{"compound": "BaGa3Al4", "space_group": "P4/mmm", "method": "r²SCAN", "ε′(633 nm)": -2.6, "imaginary part of the dielectric function at 633 nm": 26}
{"compound": "Cs2NaBAs2", "space_group": "C2/m", "method": "r²SCAN+rVV10", "E_f [eV atom⁻¹]": -0.5}
{"compound": "CrTiN", "space_group": "P4/nmm", "method": "r²SCAN", "chromium 3d density of states at the Fermi energy per eV per chromium atom": 0.21, "titanium 3d density of states at the Fermi energy per eV per titanium atom": 0.44, "nitrogen 2p density of states at the Fermi energy per eV per nitrogen atom": 0.051}
{"compound": "MgAl2(PO4)3", "space_group": "Cc", "method": "HSE06", "theoretical minimum direct band gap [eV]": 0.16}
{"compound": "Ba3FeSb2O9", "space_group": "C2/m", "method": "r²SCAN+U", "average net Bader charge per Ba atom [e]": 1.59, "average net Bader charge per Fe atom [e]": 1.54, "average net Bader charge per Sb atom [e]": 2.99, "average net Bader charge per O atom [e]": -1.37}
{"compound": "CrFe2", "space_group": "P-3m1", "method": "r²SCAN", "incompressibility [GPa]": 192}
{"compound": "YPd7P2", "space_group": "I4/mmm", "method": "r²SCAN", "yttrium 4d density of states at the Fermi energy per eV per yttrium atom": 0.24, "palladium 4d density of states at the Fermi energy per eV per palladium atom": 0.30, "phosphorus 3p density of states at the Fermi energy per eV per phosphorus atom": 0.57}
{"compound": "PbPa2MoO8", "space_group": "Cmmm", "method": "r²SCAN", "energy above hull (E_hull) [meV/atom]": 168, "cohesive energy per atom [eV atom⁻¹]": 6.51, "mass density [g/cc]": 8.26, "formation energy with SOC [eV atom⁻¹]": -2.835}